Calculated properties

At the r2SCAN+rVV10 level, SiZrOxNy glass (Si:Zr = 75:25, O:N = 38:62) (remark: a learned potential made the glass; this method failed its lab check; its conductivities tend to be low) shows a Allen-Feldman thermal conductivity at 300 K of 0.967 W/(m K) and a thermal diffusivity at 300 K of 0.464 mm²/s.